We ran vdW-DF3-opt1 on the (110) surface of Rb2TeO2F4 (C2/m) (20.7 Å film) and found that its calculated minimum vertical band gap is 3.171 eV.

We ran HSE06 hybrid DFT on the ZnAg2F5(110) surface (Cmcm) (thickness t = 8.0 Å) and found that its calculated minimum vertical band gap is 0.256 eV.